Simulation summary

ordered Mg₀.₅Zn₀.₅Se (#115), substitutional Cd on the Zn site, an ordered alloy by HSE06 → distance from the Cd atom to its nearest neighbour, Se (charge 0) 2.61 Å, displacement of the Cd atom from the lattice site (charge 0) 0.01 Å